First-principles data

When a self-standing CeO₂(110) film of 8 cationic layers derived from the bulk Fm-3m fluorite structure (with 1 × (O replaced by 2 F) on each face per 42 Å² cell) is calculated with one-shot HSE06 on r2SCAN+rVV10 orbitals and geometries (remark: not checked against measurements; one-shot gaps come out too wide in this compound; the k-mesh can miss a band edge), the electron affinity (mean of both faces) is 3.91 eV and the calculated band gap (counting any surface states) is 4.36 eV. We ran HSE06 on r2SCAN+rVV10 geometries on polar orthorhombic (Pca21) Hf₀.₅Zr₀.₅O₂ with Yb on 6.25% of the cation sites and compensating vacancies on 1.56% of the O sites (stress-free, one quasi-random Hf15Zr15Yb2O63 cell, lowest unconstrained path found for polarization reversal in 32 formula units) (remark: 4f levels left out) and found that its calculated band gap (at the transition state) is 5.41 eV.